MACE-MPA-0 (machine-learned potential) gives Ca$_{2}$SbBr (P4/mmm) a lowest optical phonon frequency at Γ (imaginary shown as negative) of 57.97 cm-1. MACE-MPA-0 (machine-learned potential) gives CaTi$_{2}$Se$_{5}$ (C2) (remark: doubtful: it relaxed to a cell whose proportions differ from the given one's by over 8%) a lowest optical phonon frequency at Γ (imaginary shown as negative) of -45.71 cm-1. rVV10 predicts that beta-KrF$_{2}$ (P = 1 GPa) has a lowest optical phonon frequency at Γ (imaginary shown as negative) of 42.92 cm-1. DFT (r2SCAN) predicts that Na$_{2}$GeMoN$_{4}$ (I$\bar{4}$) has a lowest optical phonon frequency at Γ (imaginary shown as negative) of 128.7 cm-1, an average ε$_{∞}$ of 5.211, a n$_{avg}$ (long-wavelength limit, mean over directions) of 2.283 and a double refraction (n$_{e}$ − n$_{o}$) of 0.026. DFT-LDA gives Sc$_{2}$Se$_{3}$ (P2$_{1}$/m) a lowest optical phonon frequency at Γ (imaginary shown as negative) of 65.99 cm-1. hybrid DFT (HSE06) gives Zr$_{3}$Cu$_{3}$SiGe$_{2}$ (P$\bar{6}$2m) a lowest optical phonon frequency at Γ (imaginary shown as negative) of 125.0 cm-1. MACE-MPA-0 (machine-learned potential) predicts that BeMgSe$_{2}$ (P$\bar{4}$m2) has a lowest optical phonon frequency at Γ (imaginary shown as negative) of 101.0 cm-1. DFT (PBEsol) predicts that Zr$_{2}$InZn$_{6}$ (P6/mmm) has a lowest optical phonon frequency at Γ (imaginary shown as negative) of 78.50 cm-1. DFT (PBEsol) gives half-Heusler LiZnAs (F$\bar{4}$3m) (P = 4.5 GPa) a lowest optical phonon frequency at Γ (imaginary shown as negative) of 204.9 cm-1 and a double refraction (n$_{e}$ − n$_{o}$) of 0.000. SevenNet-l3i5 (machine-learned potential) gives Y$_{3}$Ru$_{2}$In (P4/mmm) (biaxially strained by +2% in the (110) plane) a lowest optical phonon frequency at Γ (imaginary shown as negative) of 42.59 cm-1. DFT (r2SCAN) predicts that ordered In$_{0.5}$Ga$_{0.25}$Al$_{0.25}$As$_{0.75}$P$_{0.25}$ (Cm) (biaxially strained by +1% in the (001) plane) has a lowest optical phonon frequency at Γ (imaginary shown as negative) of 54.86 cm-1. vdW-DF2 gives Cu$_{2}$Bi$_{2}$O$_{2}$SSe (P4mm) a lowest optical phonon frequency at Γ (imaginary shown as negative) of -57.05 cm-1.